Simulation summary

When a neutral Cd vacancy (site 4 of 4) in Cd4Hg2Se5Te in Cm (36-atom cell, from the pure elements) is calculated with AM05 (remark: doubtful: it includes the strain energy of another functional's geometry), the ΔE_f is 2.76 eV. We ran rev-vdW-DF2 on a neutral native Pd interstitial in hexagonal La2PdCuGe2 in P-6m2 (24-atom supercell, referenced to the pure elements) (remark: doubtful: it includes the strain energy of another functional's geometry) and found that its ΔE_f is 0.64 eV. We ran PET-OMat-S (machine-learned potential) on a neutral Ti-on-Pt antisite defect in orthorhombic TiPt2Ga in Pmmn (32-atom supercell, referenced to the pure elements) and found that its ΔE_f is 1.13 eV. We ran MACE-MPA-0 (machine-learned potential) on a neutral O interstitial defect in rhombohedral RbZn4P3 in R-3m (32-atom supercell, referenced to the pure elements) and found that its ΔE_f is -2.35 eV. We ran r²SCAN+D3(BJ) on a neutral Sn monovacancy (site 1 of 2) in trigonal TiSnS4 in P3m1 (36-atom supercell, referenced to the pure elements) and found that its ΔE_f is 6.38 eV. We ran GGA-PBEsol on a neutral La-on-Rh antisite (site 2 of 3) in La2Rh4AuAs3 in P-4m2 (30-atom cell, from the pure elements) and found that its ΔE_f is 1.25 eV. When a neutral Ni vacancy in LaNiGa in P63/mmc (24-atom cell, from the pure elements) is calculated with MACE-MPA-0 (machine-learned potential), the ΔE_f is 1.11 eV. We ran PET-OMat-S+D3(BJ) (machine-learned potential) on a neutral Zr monovacancy in trigonal ZrSn2Se6 in P-3m1 (36-atom supercell, referenced to the pure elements) and found that its ΔE_f is 6.39 eV. We ran HSE06 hybrid DFT on a neutral Pt monovacancy in cubic PtAg7 in Fm-3m (32-atom supercell, Pt-rich conditions) (remark: doubtful: it includes the strain energy of another functional's geometry) and found that its ΔE_f is 1.49 eV. When a neutral Cu interstitial defect in trigonal AcHgO6I in P312 (27-atom supercell, referenced to the pure elements) is calculated with r2SCAN meta-GGA, the ΔE_f is 2.47 eV. We ran SOGGA11 on a neutral N monovacancy (site 4 of 4) in rhombohedral Ti4NbCN4 in R3m (40-atom supercell, referenced to the pure elements) (remark: doubtful: it includes the strain energy of another functional's geometry) and found that its ΔE_f is 2.06 eV. When a neutral Ag-on-La antisite defect in monoclinic SrLaAgSe3 in C2/m (36-atom supercell, referenced to the pure elements) is calculated with vdW-DF-C09 (remark: doubtful: it includes the strain energy of another functional's geometry), the ΔE_f is 6.35 eV. We ran MS2 on a neutral C interstitial defect in tetragonal Hf2SnSb3 in P-4m2 (24-atom supercell, referenced to the pure elements) (remark: doubtful: it includes the strain energy of another functional's geometry) and found that its ΔE_f is 1.51 eV. We ran GGA-PBEsol on a neutral Se monovacancy in a sheet of ordered GeS0.5Se0.5 (32-atom supercell, referenced to the pure elements) and found that its ΔE_f is 2.05 eV. We ran r²SCAN+SOC on a neutral native Ag interstitial in monoclinic Ag5Cu2 in C2/m (35-atom supercell, Cu-rich conditions) (remark: doubtful: it includes the strain energy of another functional's geometry) and found that its ΔE_f is 2.42 eV. We ran r²SCAN-L on a neutral Pd vacancy in Ti6PdIn in Pm-3 (32-atom cell, from the pure elements) (remark: doubtful: it includes the strain energy of another functional's geometry) and found that its ΔE_f is 4.05 eV. When a neutral Pt-on-S antisite defect (site 2 of 6) in trigonal Sn3PtS6Se2 in P3m1 (36-atom supercell, referenced to the pure elements) is calculated with r²SCAN+D3(BJ), the ΔE_f is 1.45 eV. When a neutral Au monovacancy (site 6 of 7) in orthorhombic Au13Cu3 in Amm2 (32-atom supercell, Cu-rich conditions) is calculated with vdW-DF3-opt2 (remark: doubtful: it includes the strain energy of another functional's geometry), the ΔE_f is 0.74 eV. When a neutral Pd monovacancy in hexagonal PtPd in P-6m2 (36-atom supercell, Pt-rich conditions) is calculated with r2SCAN meta-GGA, the ΔE_f is 0.75 eV. When a neutral O interstitial in Lu2ScAlO6 in R3 (40-atom cell, from the pure elements) is calculated with MACE-MPA-0 (machine-learned potential), the ΔE_f is 0.57 eV. When a neutral F interstitial in K2SiH6 in Fm-3m (36-atom cell, from the pure elements) is calculated with revTPSS (remark: doubtful: it includes the strain energy of another functional's geometry), the ΔE_f is -2.83 eV. We ran OFR2 on a neutral native Zr interstitial in trigonal Hf2ZrS4Se2 in P-3m1 (36-atom supercell, referenced to the pure elements) (remark: doubtful: it includes the strain energy of another functional's geometry) and found that its ΔE_f is -1.80 eV. We ran r²SCAN+D3(BJ)-ATM on a neutral Sr vacancy in SrSb2Se4 in Fdd2 (28-atom cell, from the pure elements) (remark: doubtful) and found that its ΔE_f is 5.48 eV. We ran PET-OMat-S (machine-learned potential) on a neutral Te monovacancy in monoclinic CoTeBr in Cm (36-atom supercell, referenced to the pure elements) (remark: doubtful: it includes the strain energy of another functional's geometry) and found that its ΔE_f is 2.05 eV.